First-principles data

According to r2SCAN, N<sub>7</sub>P<sub>3</sub>Sc<sub>2</sub> [P-42<sub>1</sub>m, tetragonal] has a shear modulus of 118 GPa and a Young's modulus of 295 GPa.